We ran r2SCAN on r2SCAN+rVV10 geometries on an N atom (bonded to 2 C and Hf) of intact adsorbed HfCp(NMe2)3 on Mo(110)-(2×1) with 0.5 ML of O in threefold hollow sites (coverage 0.89 per nm²) (remark: at best metastable, as a reacted form is lower; the hole is probably overscreened in this small cell) and found that its net Bader charge of the core-ionized nitrogen atom, core-hole charge included is -1.19 e and its adsorbate Bader electron gain in the core-hole state (overstates charge transfer) is 0.46. We ran scalar-relativistic CCSD(T) on an isolated pair of neutral Na and Cd atoms (lowest electronic state found, relative to the separate atoms) (remark: not checked against measurements) and found that its interaction energy at a separation of 1.1 Å is 62.22 eV, its interaction energy at a separation of 1.2 Å is 40.33 eV, its interaction energy at a separation of 1.3 Å is 26.67 eV, its interaction energy at a separation of 1.4 Å is 18.08 eV, its interaction energy at a separation of 1.5 Å is 12.50 eV and its interaction energy at a separation of 1.6 Å is 8.836 eV. When a P-on-Al substitution (P_{Al}) in corundum (Al2O3) (net spin 0 μB at charge -2 and 1 μB at charge -3) is calculated with DFT-HSE06 (remark: one charge is never the lowest (negative U)), the (2-/3-) triple acceptor level above the valence band is 7.25 eV and the (2-/3-) triple acceptor level below the conduction band is 0.86 eV. When hafnium in place of indium plus added hydrogen close to where amorphous Al2O3 meets the (001) surface of bixbyite-phase In2O3 (3.7 Å into the bixbyite In2O3 from interface 1) is calculated with HISS (remark: one site in one model; shallow levels aren't counted), the charge state stable throughout the bixbyite In2O3 bandgap is 2 e. We ran r2SCAN+rVV10 on SiMe3(NHSiMe3) adsorbed on amorphous HfO2 with 6.7 OH per nm² (coverage 0.84 per nm², intact) (remark: one small patch, and a learned potential made the glass) and found that its Bader charge on the adsorbate (net, positive for electron loss) is 0.04 e and its adsorption-induced vacuum level shift is -0.17 eV. We ran r2SCAN+rVV10 on clean anatase TiO2(101) with adsorbed SF6 (coverage 0.86 per nm², intact) and found that its substrate deformation energy E_def,sub is 0.01 eV, its deformation energy of the adsorbate is 0.02 eV, its interaction energy of the deformed adsorbate and surface is -0.39 eV and its nonlocal correlation contribution to the adsorption energy (dispersion) is -0.23 eV. When the gas-phase ion-pair formation e⁻ + Mg(vinyl)Cl → Mg(vinyl)⁺ + Cl⁻ + e⁻ is calculated with PBE0-D3(BJ)//ωB97X-D3(BJ) (remark: not checked against measurements), the thermodynamic threshold energy at 0 K is 8.00 eV. We ran r2SCAN ΔSCF on r2SCAN+rVV10 geometries on an O atom (in C2H3O2; bonded to C, and to Zr of the surface; one of 2 alike) of reacted acetic acid (split into C2H3O2 (on Zr) and H (on O)) on clean (-111) face of ZrO2 in the monoclinic phase (coverage 0.75 per nm²) (remark: its lab check passed, but had no case like this; other products may be lower) and found that its O 1s binding energy (referenced to the vacuum level of the adsorbate-free surface, calibrated to one measured line) is 537.12 eV, its O 1s CLS relative to the substrate component is 1.97 eV, its initial-state component of the O 1s binding energy shift with respect to the substrate line is 0.78 eV and its screening component of the substrate-referenced oxygen 1s binding-energy shift is 1.19 eV. We ran scalar-relativistic LDA on the He + Cs system (two neutral atoms in free space) (lowest electronic state found, relative to the separate atoms) (remark: not checked against measurements) and found that its interaction energy at a separation of 0.35 Å is 665.4 eV, its interaction energy at a separation of 0.4 Å is 483.7 eV, its interaction energy at a separation of 0.45 Å is 363.5 eV, its interaction energy at a separation of 0.5 Å is 279.5 eV, its interaction energy at a separation of 0.6 Å is 171.2 eV and its interaction energy at a separation of 0.7 Å is 107.7 eV. We ran ωB97X-D3(BJ) on the saddle point for the gas-phase SiH2Cl2 + O → SiHCl2 + OH abstraction reaction (triplet path) and found that its absolute value of the imaginary frequency is 648 cm⁻¹, its sum of Hirshfeld atomic charges Σq over the fragment from reactant 1 is 0.10 e and its excess of spin-up over spin-down electrons on the first reactant's atoms is 0.38. We ran HISS on hydrogen-occupied oxygen vacancy (one H) in a-In-Ga-Zn-O, metal atomic ratio In:Ga:Zn = 1:2:1 (remark: a learned potential made the glass; not checked against measurements) and found that its site-to-site standard deviation of the H incorporation energy into the vacancy from H2 gas, per H, q = 0 (empty) and q = +1 (filled), EF at the CBM is 0.37 eV and its site-to-site standard deviation of the H incorporation energy into the vacancy from H2 gas, per H, q = +2 (empty) and q = +1 (filled), EF at the CBM is 0.55 eV. We ran r2SCAN+rVV10 on the reaction [C5H7O2]* + HfCl4 → Cl* + [C5H7O2]HfCl3* at a full inhibitor layer of acetylacetone (enol) (bound by Hacac + OH* → C5H7O2* + H2O; 2.8 per nm²) on wurtzite CoO(0001) with 5.7 bridging OH per nm² (a model of cobalt's native oxide) (1.40 nm² cell) (remark: not checked against measurements; other bonds change too) and found that its E(adsorbed products) − E(separated reactants) is -2.68 eV.